{"compound": "cesium potassium indium iodide Cs2KInI6", "space_group": "Fm-3m", "system": "-1.2% (001) biaxial strain", "method": "MACE-MPA-0 (machine-learned potential)", "cell volume per atom [Å³/atom]": 49.7}
{"compound": "hafnium niobium oxide HfNbO4", "space_group": "P-4m2", "method": "PBE", "density [g cm⁻³]": 8.452, "average nearest-neighbour interatomic distance [Å]": 2.051, "unit-cell parameter a [Å]": 3.578, "lattice parameter c [Å]": 5.147, "mean Nb-site bond distance (CN = 4) [Å]": 2.042}